Formula  Symmetry  System  Theory  Remark  Electron effective mass [m_e]
hemusite (Cu$_6$SnMoS$_8$)  -  strained +1.8% in shear between [110] and [001]  LDA  doubtful: the differences between the cells may be largely numerical noise or rounding  0.19
C2HCl5  Pnma  at 1.5 GPa  r2SCAN+D3(BJ)  -  2.04
O3-NaScO$_2$  -  -  PBEsol  -  1.11
CH4N2Se  Pmc21  +1.8% shear strain between [100] and [001]  r2SCAN+D3(BJ)  -  2.10
CaPdO$_3$  P6$_3$/mmc  at 4 gigapascals  HSE06  -  0.84
GeHfO$_3$  Pm$\bar{3}$m  at 12 gigapascals  BLYP  -  0.29
Pb3P2Se6  P-3  +2% uniaxial strain along [1-100], other dimensions held  PBEsol  -  0.38
CuAlF4  P-43m  at 2 GPa  r2SCAN  -  0.55
NaBrF$_2$  R$\bar{3}$m  -  SCAN+rVV10  -  0.80
C$_3$H$_{12}$AlN  R3m  at 3 gigapascals  HISS  -  1.60
CaZrSe$_3$  Pnma  lattice parameters set to SrZrSe$_3$ values  r2SCAN  -  0.62
SnMgSe$_2$  Pmc2$_1$  lattice parameters set to PbMgSe$_2$ values  PBEsol  -  0.53
Sn$_2$Zn$_2$SeTe$_3$  P3m1  -  GLLB-SC  -  0.38
Mg2Cd4Se2S3Te  Cm  -  r2SCAN  -  0.16
Cs$_2$SnPbSe$_6$  P1  under biaxial strain of -1% in the (001) plane  PBEsol  -  0.51
SrNb2O6  P-31m  -2.4% biaxial strain in the (0001) plane  HSE06  -  1.33